Task: estimate the PBEsol result for LiInSi2O6 clinopyroxene(0 0 1) surface (10.1 Å thick film).
Answer: E_surf 1.30 J/m²

Task: estimate the optB88-vdW result for the (11-20) surface of Mg2InN (R-3m) (9.6 Å film) (remark: doubtful: it includes the strain energy of another functional's geometry).
Answer: E_surf 1.26 J/m²

Task: estimate the PET-MAD-S 1.6 (machine-learned potential) result for InGaAs2(0 1 0) surface (Amm2, #38) (8.2 Å thick film).
Answer: E_surf 0.38 J/m²

Task: estimate the HSE06 result for Ca3Au4Ge2(0 0 1) surface (C2/m, #12) (15.9 Å thick film) (remark: doubtful: it includes the strain energy of another functional's geometry).
Answer: E_surf 0.61 J/m²

Q: What does WC give for Sn5GeSe6(0 1 0) surface (C2/m, #12) (18.7 Å thick film) (remark: doubtful: it includes the strain energy of another functional's geometry)?
A: The E_surf is 0.49 J/m².

Q: What does r2SCAN give for Pt4Zn3Ga(1 0 0) surface (I4/mmm, #139) (10.0 Å thick film)?
A: The E_surf is 1.68 J/m².

Task: estimate the HISS result for RbSbTe2(11-20) surface (R3m, #160) (4.4 Å thick film) (remark: doubtful: it includes the strain energy of another functional's geometry).
Answer: E_surf 0.10 J/m²

Q: What does PET-OMAD-S (machine-learned potential) give for HfTiSi4(1 1 0) surface (F222, #22) (8.4 Å thick film)?
A: The E_surf is 2.24 J/m².

Task: estimate the r2SCAN+D3(BJ)-ATM result for the (110) surface of Sc3GaO (Cmcm) (9.5 Å film).
Answer: E_surf 1.64 J/m²

Q: What does SevenNet-0 (machine-learned potential) give for SrTiN2(1 0 0) surface (P4/nmm, #129) (13.5 Å thick film)?
A: The E_surf is 0.95 J/m².

Q: What does HSE06 give for TiVMoCo(1 1 0) surface (F-43m, #216) (10.5 Å thick film) (remark: doubtful: it includes the strain energy of another functional's geometry)?
A: The E_surf is 2.93 J/m².

Q: What does r2SCAN+SOC give for Y4ScAu5(1 1 0) surface (P4/mmm, #123) (9.9 Å thick film) (remark: doubtful: it includes the strain energy of another functional's geometry)?
A: The E_surf is 1.09 J/m².